Calculated properties

According to r2SCAN+rVV10, MgInF3 [C2/m, no. 12] has an effective hole mass parallel to b of 0.62 m₀, an effective hole mass along a direction tilted 3° from the normal to the b–c plane of 3.9 m₀ and a m_h* (3° from c) of 5.8 m₀.

At the r2SCAN+U level, Cs2FeO4 [Pnma, no. 62] shows an effective hole mass parallel to b of 8.0 m₀, a hole mass along the a-axis of 17 m₀ and a c-axis hole effective mass of 24 m₀.

At the r2SCAN+rVV10 level, Cs3BAs2 [C2/c, no. 15] shows a m_h* (19° from c) of 2.2 m₀, an effective hole mass parallel to b of 3.8 m₀ and an effective hole mass along a direction tilted 19° from the normal to the b–c plane of 4.4 m₀.

According to r2SCAN+rVV10, K2BeSe2 [Ibam, no. 72] has a c-axis hole effective mass of 0.86 m₀, an effective hole mass parallel to b of 2.9 m₀ and a hole mass along the a-axis of 12 m₀.

According to DFT-r2SCAN, Li6HfZr2N6 [P-31m, no. 162] has a valence-band hole effective mass within the ab plane of 0.45 m₀ and a c-axis hole effective mass of 3.2 m₀.

At the DFT-r2SCAN level, AgCuIn2S4 [I-42m, no. 121] shows a valence-band hole effective mass within the ab plane of 0.81 m₀ and a c-axis hole effective mass of 1.1 m₀.

At the r2SCAN+rVV10 level, Fr4RhO4 [C2/m, no. 12] shows a m_h* (⊥ bc plane) of 13 m₀, a c-axis hole effective mass of 20 m₀ and an effective hole mass parallel to b of 39 m₀.

According to r2SCAN+U, ZnNiF6 [R-3, no. 148] has a valence-band hole effective mass within the ab plane of 7.4 m₀ and a c-axis hole effective mass of 20 m₀.

According to DFT-r2SCAN, spodiosite-type Ca2(AsO4)Cl has an effective hole mass parallel to b of 0.71 m₀ and a c-axis hole effective mass of 33 m₀.

At the r2SCAN+U level, RaCo2(AsO4)2 [R-3, no. 148] shows a valence-band hole effective mass within the ab plane of 9.8 m₀.

According to r2SCAN+U, CsMo2O3(PO4)2 [P21/c, no. 14] has an effective hole mass parallel to b of 5.6 m₀.

At the r2SCAN+rVV10 level, Rb2ZnSiTe4 [I-42m] shows a valence-band hole effective mass within the ab plane of 0.74 m₀ and a c-axis hole effective mass of 0.91 m₀.